Calculations on Ga2AlP3 [Cmc21] with DFT (r2SCAN) yield a density of 3.52 g/cm³, an energy above competing phases of 11 meV/atom and a cohesive energy of 3.83 eV/atom. Calculations on Ba2Pb2Ti3O10 [C2] with r2SCAN+rVV10 yield a density of 7.21 g/cm³, an energy above competing phases of 22 meV/atom and a cohesive energy of 6.12 eV/atom. Calculations on Mo2SCl2 [Cmcm] with r2SCAN+rVV10 yield a density of 4.60 g/cm³, an energy above competing phases of -17 meV/atom and a cohesive energy of 4.60 eV/atom. With DFT (r2SCAN), we obtain for LiZnInO3 [Imm2] a density of 6.28 g/cm³, an energy above competing phases of 42 meV/atom and a cohesive energy of 4.13 eV/atom. With r2SCAN+rVV10, we obtain for BaCu [R-3m] a density of 4.79 g/cm³, an energy above competing phases of -15 meV/atom, a cohesive energy of 3.19 eV/atom and a states at Fermi level of 0.49 per eV per atom. Calculations on PbFeO3 [R3] with r2SCAN+U yield a density of 8.38 g/cm³ and an energy above competing phases of 77 meV/atom. With DFT (r2SCAN), we obtain for ReO(PO4) [P4/n] (no spin) a density of 6.37 g/cm³, a cohesive energy of 5.50 eV/atom and a states at Fermi level of 0.727 per eV per atom. Calculations on sodium hafnate [C2/c] with DFT (r2SCAN) yield a density of 6.17 g/cm³, an energy above competing phases of -100 meV/atom and a cohesive energy of 5.69 eV/atom. Calculations on Ti2Bi [I4/mmm] with r2SCAN+rVV10 yield a density of 8.30 g/cm³. Calculations on CaPd3 [I4/mmm] with DFT (r2SCAN) yield a density of 8.71 g/cm³, an energy above competing phases of 64 meV/atom, a cohesive energy of 4.10 eV/atom and a states at Fermi level of 0.65 per eV per atom. Calculations on RaNi12B6 [Cmcm] with DFT (r2SCAN) yield a density of 8.03 g/cm³, an energy above competing phases of 82 meV/atom, a cohesive energy of 5.17 eV/atom and a states at Fermi level of 0.53 per eV per atom. With DFT (PBE), we obtain for ZrCuAs2 [P4/nmm] a density of 7.37 g/cm³, an energy above competing phases of 38 meV/atom, a cohesive energy of 4.52 eV/atom and a states at Fermi level of 0.46 per eV per atom. Calculations on Ac2RhSiAs [P4/nmm] with DFT (r2SCAN) yield a density of 7.91 g/cm³, an energy above competing phases of 120 meV/atom, a cohesive energy of 5.21 eV/atom and a states at Fermi level of 0.63 per eV per atom. Calculations on Mg2OsH6 [Fm-3m] with DFT (r2SCAN) yield a density of 5.55 g/cm³, an energy above competing phases of -122 meV/atom and a cohesive energy of 3.24 eV/atom. Calculations on ThCoSn [Pnma] with DFT (r2SCAN) yield a density of 10.21 g/cm³, an energy above competing phases of 36 meV/atom, a cohesive energy of 5.04 eV/atom and a states at Fermi level of 0.17 per eV per atom. With DFT (r2SCAN), we obtain for Ca2ZnN2 [I4/mmm] a density of 3.61 g/cm³, an energy above competing phases of -120 meV/atom and a cohesive energy of 3.91 eV/atom. Calculations on Pd6Ge2P [Pnma] with DFT (r2SCAN) yield a density of 10.07 g/cm³, an energy above competing phases of 27 meV/atom, a cohesive energy of 4.47 eV/atom and a states at Fermi level of 0.27 per eV per atom. Measurements on Zr3AlC2 (P63/mmc) find a density of 5.77 g/cm³ (theoretical density from lattice parameters). Calculations on Zr3AlC2 MAX phase with DFT (PBE) yield a density of 5.61 g/cm³, an energy above competing phases of -9 meV/atom, a cohesive energy of 7.05 eV/atom and a states at Fermi level of 0.29 per eV per atom. With r2SCAN+rVV10, we obtain for CsKCu4Si2 [P63/mmc] a density of 4.44 g/cm³, an energy above competing phases of 51 meV/atom, a cohesive energy of 3.53 eV/atom and a states at Fermi level of 0.43 per eV per atom. With DFT (PBEsol), we obtain for Zr2OsPdAs2 [P21/m] a density of 10.53 g/cm³ and a states at Fermi level of 0.24 per eV per atom. With DFT (r2SCAN), we obtain for LaCuTe2 [P21/c] a density of 6.70 g/cm³, an energy above competing phases of 30 meV/atom and a cohesive energy of 4.28 eV/atom. With DFT (r2SCAN), we obtain for Ba2Rh3Pt [R-3m] a density of 10.52 g/cm³, a cohesive energy of 4.69 eV/atom and a states at Fermi level of 0.781 per eV per atom. Calculations on AgCdSb2O7 [R3m] with DFT (r2SCAN) yield a density of 7.03 g/cm³, an energy above competing phases of 8 meV/atom and a cohesive energy of 3.92 eV/atom. Calculations on ErAlB4 [Cmmm] with DFT (r2SCAN) yield a density of 6.59 g/cm³, an energy above competing phases of -8 meV/atom and a states at Fermi level of 0.11 per eV per atom.